Crystal, Symmetry, Case, Functional, Result
TaSe₃, "P2₁/m, no. 11", (101̄) facet, r2SCAN+rVV10, surface energy per unit area 0.2 J/m^2
Sr5GdMg6O11N, P-1, -, HSE06, theoretical E_gap 3.0 eV
ScNiAs, "Pnma, no. 62", -, HSE06, theoretical E_gap 0.0 eV
NaCrP, P4/nmm, -, r2SCAN+rVV10, D_calc 3.34 g cm⁻³; decomposition energy (negative if stable) -9 meV/atom; cohesive energy 3.29 eV/atom; Fermi-level density of states 0.54 per eV per atom